Crystal & Symmetry & System & Theory & Remark & Result & expt. \\
\hline
CsBaBi2 & C2/m & - & DFT (r2SCAN) & - & shear modulus G 8 GPa; E 20 GPa & - \\
(11-21) hexagonal ZrTi2 surface & P6/mmm & - & DFT (r2SCAN) & - & surface energy σ 1.99 J/m² & - \\
cubic BaSr3O4 & Pm-3m & - & PBE0 & - & mean atomic volume 18.2 Å³/atom & - \\
In2GaAs3 & I-4m2 & (112) surface & DFT (r2SCAN) & - & surface energy σ 0.75 J/m² & - \\
Ag2ZnSiTe4 & I-4 & - & DD-RSH-CAM with spin-orbit coupling & - & computed bandgap 1.55 eV & - \\
monoclinic SrBiO3 & - & temperature: 300, bands: hse06, carriers: holes, doping: 19 & perturbation theory (r2SCAN) & - & ion-clamped dielectric constant passed to AMSET 7.0 & - \\
monoclinic ZnTiNb2O8 & P2 & - & DFT (r2SCAN) & - & density 5.36 g cm⁻³; formation energy with respect to competing phases 15 meV/atom; atomization energy per atom 6.28 eV atom⁻¹ & - \\
tetragonal ZnGaSnSb3 & I-42d & - & r2SCAN+rVV10 & - & density 5.68 g cm⁻³; formation energy with respect to competing phases 3 meV/atom; atomization energy per atom 2.88 eV atom⁻¹ & - \\
Ca3Al2Ge3O12 & Ia-3d & - & r2SCANh & - & computed bandgap 5.53 eV & optical gap = 6.0 eV (garnet, approximate, absorption edge near 210 nm, diffuse reflectance) \\
Zn2SiTe4 & I-4 & - & hybrid DFT (HSE06) & - & computed smallest direct band-gap energy E_g,dir 1.78 eV & - \\
Sr2ScGaO5 & Ima2 & (110) surface & DFT (r2SCAN) & - & surface energy σ 1.40 J/m² & - \\
rhombohedral Ti2V(PO4)3 & R3c & - & r2SCAN+U & - & bulk elastic modulus 142 GPa & - \\
rhombohedral Ca3Bi2Te6 & R-3m & - & r2SCAN with the gap of HSE06, with independent particles & - & largest principal static electronic refractive index n(0) 3.32; Wemple–DiDomenico oscillator energy 3.3 eV & - \\
orthorhombic La2Rh4In3 & Cmce & - & DFT (r2SCAN) & - & plasma energy ħω_p (r2SCAN) 2.19 eV; ρ(300 K) for 8 nm × 8 nm wire from r2SCAN 100.6 μΩ-cm; ρ_ph(77 K) from Ziman's formula with r2SCAN 16.72 μΩ-cm; r2SCAN Drude scattering time τ at room temperature 12.5 fs; temperature coefficient of the phonon-limited resistivity at room temperature in r2SCAN 0.345 % per K; electrical resistivity anisotropy ratio (max/min) 1.25 & - \\
cooperite (PtS) & - & temperature: 600 & Boltzmann equation in r2SCAN & - & directionally averaged lattice thermal conductivity κ_L at 600 K from the r2SCAN phonon BTE 33.10 W/(m K); worst-direction phonon thermal conductivity k_ph at 600 K (Boltzmann transport, r2SCAN) 32.65 W/(m K); ratio of largest to smallest principal lattice thermal conductivity at 600 K from the phonon Boltzmann equation at the r²SCAN level 1.02; mean relative phonon linewidth at 600 K (BTE, r2SCAN) 0.51 %; relative coherence contribution to the lattice thermal conductivity at 600 K (BTE, r2SCAN) 0.27 % & - \\
rhombohedral CaAu8Bi3 & R3m & - & r2SCAN+rVV10, for the best-conducting or the mean polarisation & above a zero of ε1 at 0.23 eV that is too damped to count & lowest plasmon energy for the most conductive or the average polarisation 11.42 eV & - \\
tetragonal KCu6P2 & P4/mmm & - & G0W0@r2SCAN & - & τ_e at 2 eV (G₀W₀) 6.7 fs; G0W0 electron inelastic mean free path at 2 eV 5.3 nm; G0W0 electron inelastic mean free path at 5 eV 1.8 nm; inelastic lifetime τ of 2 eV holes in the G0W0 approximation 7.8 fs; inelastic scattering length of holes at 2 eV in the G0W0 approximation 0.7 nm & - \\
monoclinic Na2Al2(PO4)2(SO4) & Cc & - & r2SCAN+rVV10 & - & bulk elastic modulus 121 GPa & - \\
β-Ge3N4 & P63/m & - & a photodiode's simulation (drift-diffusion, with HSE06's gap and AMSET on r2SCAN's bands) & - & efficiency-bandwidth product 0.00 GHz; quantum efficiency η at λ = 355 nm 0.00 % & - \\
tetragonal Al2GeS & I-42d & - & BSE on r2SCAN & - & sulfur K-edge XANES linear dichroic signal 0.08 Mb; BSE core-exciton binding energy of the first S K-edge peak -1.0 eV & - \\
(101) orthorhombic SrPtSn surface & Pnma & - & r2SCAN+rVV10 & - & surface energy σ 0.81 J/m² & - \\
Sr2HfO4 & P42/ncm & - & DFT (r2SCAN) & - & density 6.51 g cm⁻³; formation energy with respect to competing phases 11 meV/atom; atomization energy per atom 6.49 eV atom⁻¹ & - \\
AgIn5Se8 & P-42m & - & r2SCAN+rVV10 & - & magnetic moment per atom 0.00 Bohr magnetons per atom & - \\
Na5BiO5 & C2/m & - & DFT (r2SCAN) & - & mean atomic volume 13.7 Å³/atom & - \\